Within PBEsol, a vanadium-on-rhenium substitution in WReO₆ (No. 123) (sublattice concentration 1/4) is found to have a cell length a of 5.358 Å, a cell length c of 3.770 Å, a mean dopant–neighbour distance over the 6 closest atoms of 1.889 Å and a per-atom volume change ΔV/V0 of -0.410 %.
Within PBE, O substituting for N in willemite-II Si3N4 (I-43d) (1 in 16) is found to have a cell length a of 6.510 Å, a mean dopant–neighbour distance over the 3 closest atoms of 1.836 Å and a per-atom volume change ΔV/V0 of 0.988 %.
Within r2SCAN, C substituting for N (site 2 of 4) in Ga5AlN4As2 (P3m1) (1 in 12) is found to have a cell length a of 3.416 Å, a cell length c of 17.36 Å, a mean dopant–neighbour distance over the 4 closest atoms of 2.006 Å and a per-atom volume change ΔV/V0 of -0.355 %.
A silicon-on-phosphorus substitution (Si_P) (site 1 of 3) in In₃P₂Sb (No. 21) (12.5% Si doping) was studied in r2SCAN, where its cell length a equals 6.106 Å, its length of lattice vector b equals 18.41 Å, its cell length c equals 6.146 Å, its mean dopant–neighbour distance over the 4 closest atoms equals 2.574 Å and its per-atom volume change ΔV/V0 equals 0.498 %.
GaAlO3 (R32) was studied in r2SCAN, where its cell length a equals 4.882 Å, its cell length c equals 13.22 Å, its volumetric mass density equals 5.284 g cm⁻³, its average nearest-neighbour interatomic distance equals 1.894 Å and its mean interatomic distance between aluminum and its 6 nearest neighbouring atoms equals 1.922 Å.
Cd₂Al₅ (No. 139) was studied in PBEsol, where its cell length a equals 2.941 Å, its cell length c equals 28.99 Å, its volumetric mass density equals 4.765 g cm⁻³, its average nearest-neighbour interatomic distance equals 2.875 Å and its separation of the closest pair of atoms equals 2.813 Å.
F substituting for O in Zn4SO3 (P-43m) (1 in 12) was studied in PBE, where its cell length a equals 4.851 Å, its mean dopant–neighbour distance over the 4 closest atoms equals 2.293 Å and its per-atom volume change ΔV/V0 equals 2.091 %.
AuGaO3 (Cc) was studied in PBEsol, where its cell length a equals 3.756 Å, its length of lattice vector b equals 12.49 Å, its cell length c equals 5.220 Å, its volumetric mass density equals 8.839 g cm⁻³, its average nearest-neighbour interatomic distance equals 1.946 Å and its β (conventional cell) equals 105.0 °.